Calculated properties

hydroxylated (101) face of α-cristobalite SiO2 with 4.9 OH nm⁻² present as single silanols, band of the symmetric Si-C stretch of CH3 bonded to Si (mixed with the symmetric Si-O stretch of O bonded to two Si; one mode per cell) at the reacting site before the step O-SiMe3* + AlCl3 → O-AlCl2* + SiMe3Cl (earlier: SiMe3(NMe2) binds at O-H and loses NMe2 as HNMe2), 1.6 nm² cell by PBEsol => mean bond length ⟨r⟩ of the stretching bonds 1.864 Å